Simulation summary

| crystal | symmetry | method | highest magnetic moment on any atom [Bohr magnetons] | saturation magnetic polarisation Js [T] |
|---|---|---|---|---|
| CsNa₂Cu₂Cl₇ | P2/c, no. 13 | r²SCAN+rVV10 | 0.52 | 0.00 |